Computed values

At the transition-state theory on HSE06-D3(BJ)//r2SCAN+rVV10 level, the reaction Ge2H6(g) + H* → GeH3* + GeH4(g) (exchange with a surface group; the molecule's Ge atom gives one of its own H atoms to the leaving group, and takes the surface's) at a surface Si atom on H-covered Si(001)-2×1, strained by −1.5% in its plane (2.29 nm² cell) (remark: not checked against measurements) shows a log10 of the rate of crossing the barrier in s⁻¹ (from the gas at 1 Torr, per free site, 400 °C) of -7.6, a log10 of the rate of crossing the barrier in s⁻¹ (from the gas at 1 Torr, per free site, 600 °C) of -5.2, a log10 of the rate of crossing the barrier in s⁻¹ (from the gas at 1 Torr, per free site, 800 °C) of -3.6, a log10 of the rate of crossing the barrier in s⁻¹ (from the gas at 1 Torr, per free site, 1000 °C) of -2.5, a log10 of the rate constant of crossing the barrier in s⁻¹ (from the adsorbed state, 400 °C) of -0.1 and a log10 of the rate constant of crossing the barrier in s⁻¹ (from the adsorbed state, 600 °C) of 3.0.
At the transition-state theory on HSE06-D3(BJ)//r2SCAN+rVV10 with a ωB97M-V cluster correction level, the etch step (*O)3Si(OH) + HCl(g) → (*O)3SiCl + H2O(g) (HCl replacing OH) on α-quartz SiO2(10-10) with 7.6 vicinal silanols per nm² (A_cell = 1.31 nm²) (remark: r2SCAN+rVV10 missed its lab check on barriers) shows a log10 of the rate of crossing the barrier in s⁻¹ (from the gas at 1 Torr, per free site, 25 °C) of -17.6, a log10 of the rate of crossing the barrier in s⁻¹ (from the gas at 1 Torr, per free site, 250 °C) of -9.2, a log10 of the rate of crossing the barrier in s⁻¹ (from the gas at 1 Torr, per free site, 600 °C) of -4.7, a log10 of the rate constant of crossing the barrier in s⁻¹ (from the adsorbed state, 25 °C) of -13.9, a log10 of the rate constant of crossing the barrier in s⁻¹ (from the adsorbed state, 250 °C) of -2.8 and a log10 of the rate constant of crossing the barrier in s⁻¹ (from the adsorbed state, 600 °C) of 3.1.
According to transition-state theory on RPBE//r2SCAN+rVV10, the reaction SiH4(g) → SiH3* + H* (dissociative adsorption; SiH3 goes to the Ge atom and H to the Si atom) at neighbouring atoms of two dimers in one row (bare Si and bare Ge) on bare silicon (001) wafer surface, 2×1 reconstructed (in-plane supercell area 2.36 nm²) (remark: r2SCAN+rVV10 missed its lab check on barriers; a state with two lone dangling bonds may have a lower, spin-polarized form) has a log10 of the rate of crossing the barrier in s⁻¹ (from the gas at 1 Torr, per free site, 400 °C) of -1.6, a log10 of the rate of crossing the barrier in s⁻¹ (from the gas at 1 Torr, per free site, 600 °C) of -0.5, a log10 of the rate of crossing the barrier in s⁻¹ (from the gas at 1 Torr, per free site, 800 °C) of 0.2 and a log10 of the rate of crossing the barrier in s⁻¹ (from the gas at 1 Torr, per free site, 1000 °C) of 0.8.